First-principles data

Within SCAN, IrBiTe in Pmn21, no. 31 (remark: doubtful: it includes the strain energy of another functional's geometry) is found to have a formation energy of -0.34 eV per atom. Cu3ZnTe4 in P-43m, no. 215 was studied in r2SCAN+rVV10, where its formation energy equals -0.11 eV per atom. Within r2SCAN+rVV10, VMo2PtS8 in P2/m, no. 10 is found to have a formation energy of -0.73 eV per atom. HfZrTi2Pd4Cu4In4 in I-42m, no. 121 was studied in r2SCAN, where its formation energy equals -0.46 eV per atom. Within PBEsol, Li2Ti3VO8 in P4332, no. 212 (remark: not the ground state) is found to have a formation energy of -2.82 eV per atom. Within rVV10, Nb2ReS3Se3 in Cm, no. 8 is found to have a formation energy of -0.85 eV per atom. In2TeO6 in Cmce, no. 64 was studied in MACE-MPA-0+D3(BJ) (machine-learned potential), where its formation energy equals -1.43 eV per atom. Ti2TaNbNi2Al10 in I4/mmm, no. 139 was studied in LDA (remark: doubtful: it includes the strain energy of another functional's geometry), where its formation energy equals -0.28 eV per atom. CsIBr6 in P-1 was studied in PBEsol, where its formation energy equals -0.74 eV per atom. AgRuNi2C in P4/mmm, no. 123 was studied in WC (remark: doubtful: it includes the strain energy of another functional's geometry), where its formation energy equals 0.23 eV per atom. CrVO4 in Cmmm was studied in r2SCAN, where its formation energy equals -2.45 eV per atom. Within PBEsol, VMn3Se6 in R-3 is found to have a formation energy of -0.51 eV per atom. Hf2Sn3S10 in C2/m, no. 12 was studied in r2SCAN+D3(BJ), where its formation energy equals -1.06 eV per atom. PbHgSeTe in P2/m, no. 10 was studied in LAK (remark: doubtful: it includes the strain energy of another functional's geometry), where its formation energy equals -0.15 eV per atom. Within PET-OMat-S (machine-learned potential), CrPd2 in P21/m, no. 11 is found to have a formation energy of -0.01 eV per atom. HgIn4P4Te in R3m, no. 160 was studied in LDA (remark: doubtful: it includes the strain energy of another functional's geometry), where its formation energy equals -0.16 eV per atom. Nb4Te5S3 in Cm, no. 8 was studied in r2SCAN (remark: doubtful: it includes the strain energy of another functional's geometry), where its formation energy equals -0.79 eV per atom. Within TPSS, Sr2ScInTe4 in P2/m, no. 10 (remark: doubtful: it includes the strain energy of another functional's geometry) is found to have a formation energy of -1.27 eV per atom. SrPdMnGe2 in I-4m2, no. 119 was studied in SCAN (remark: doubtful: it includes the strain energy of another functional's geometry), where its formation energy equals -0.66 eV per atom. H2Hg2O3 in P-3m1, no. 164 was studied in BEEF-vdW, where its formation energy equals -0.43 eV per atom. Within r2SCAN, AgAuSn in F-43m, no. 216 is found to have a formation energy of -0.05 eV per atom. Within PBEsol, HfTaFe4 in P-3m1, no. 164 (remark: doubtful) is found to have a formation energy of -0.30 eV per atom. Within r2SCAN, Th4N2Bi2SO in C222 is found to have a formation energy of -1.91 eV per atom. Ni3Ge4 in R-3m, no. 166 was studied in MACE-MPA-0 (machine-learned potential), where its formation energy equals -0.22 eV per atom.